r²SCAN+rVV10 gives tetragonal copper tantalum sulfide Cu2TaS4 (P-42m) a reflectance (450 nm) of 26 %, a reflectance (550 nm) of 18 %, a reflectance (633 nm) of 18 % and a reflectance (650 nm) of 19 %.
r²SCAN+rVV10 gives orthorhombic barium rhodium bismuth antimonide BaRhBiSb (Cmcm) a reflectance (450 nm) of 41 %, a reflectance (550 nm) of 48 %, a reflectance (633 nm) of 46 % and a reflectance (650 nm) of 46 %.
r2SCAN predicts that cubic Li-Rh-Al compound Li2RhAl (F-43m) has a reflectance (450 nm) of 61 %, a reflectance (550 nm) of 66 %, a reflectance (633 nm) of 68 % and a reflectance (650 nm) of 67 %.
r²SCAN+rVV10 gives cubic strontium indium nitride Sr3InN (Pm-3m) a reflectance (450 nm) of 25 %, a reflectance (550 nm) of 24 %, a reflectance (633 nm) of 26 % and a reflectance (650 nm) of 26 %.
r2SCAN gives tetragonal Sr-Ir-In compound SrIr4In6 (I-42m) a reflectance (450 nm) of 38 %, a reflectance (550 nm) of 41 %, a reflectance (633 nm) of 44 % and a reflectance (650 nm) of 45 %.
r2SCAN predicts that hexagonal Pt-Zn-Ga-Al compound Pt2Zn4GaAl (P-6m2) has a reflectance (450 nm) of 50 %, a reflectance (550 nm) of 47 %, a reflectance (633 nm) of 50 % and a reflectance (650 nm) of 48 %.
r2SCAN predicts that orthorhombic Ca-Mg-Ga compound CaMg4Ga2 (Cmmm) has a reflectance (450 nm) of 68 %, a reflectance (550 nm) of 65 %, a reflectance (633 nm) of 67 % and a reflectance (650 nm) of 66 %.
r2SCAN predicts that IrTe2 (Pa-3) has a reflectance (450 nm) of 47 %, a reflectance (550 nm) of 44 %, a reflectance (633 nm) of 38 % and a reflectance (650 nm) of 36 %.
r2SCAN predicts that orthorhombic Ir-Zn compound IrZn2 (Pnma) has a reflectance (450 nm) of 51 %, a reflectance (550 nm) of 52 %, a reflectance (633 nm) of 50 % and a reflectance (650 nm) of 50 %.
r2SCAN predicts that orthorhombic Ti-Mo-Au compound Ti2MoAu2 (Cmmm) has a reflectance (450 nm) of 56 %, a reflectance (550 nm) of 61 %, a reflectance (633 nm) of 59 % and a reflectance (650 nm) of 58 %.
r2SCAN gives tetragonal Y-Sc-Au compound Y2ScAu3 (P4/mmm) a reflectance (450 nm) of 29 %, a reflectance (550 nm) of 35 %, a reflectance (633 nm) of 50 % and a reflectance (650 nm) of 54 %.
r2SCAN predicts that Ga3Al11 (Immm) has a reflectance (450 nm) of 88 %, a reflectance (550 nm) of 86 %, a reflectance (633 nm) of 85 % and a reflectance (650 nm) of 84 %.
r2SCAN predicts that tetragonal calcium gold gallium antimonide Ca2Au4Ga3Sb (P-4m2) has a reflectance (450 nm) of 51 %, a reflectance (550 nm) of 59 %, a reflectance (633 nm) of 63 % and a reflectance (650 nm) of 64 %.
r²SCAN+rVV10 gives Cu2SbSe3 (C2/m) a reflectance (450 nm) of 39 %, a reflectance (550 nm) of 38 %, a reflectance (633 nm) of 35 % and a reflectance (650 nm) of 34 %.
r2SCAN gives tetragonal V5GeB2 (I4/mcm) a reflectance (450 nm) of 49 %, a reflectance (550 nm) of 49 %, a reflectance (633 nm) of 54 % and a reflectance (650 nm) of 56 %.
r²SCAN+rVV10 gives orthorhombic strontium yttrium telluride Sr3YTe4 (Cmmm) a reflectance (450 nm) of 21 %, a reflectance (550 nm) of 15 %, a reflectance (633 nm) of 12 % and a reflectance (650 nm) of 12 %.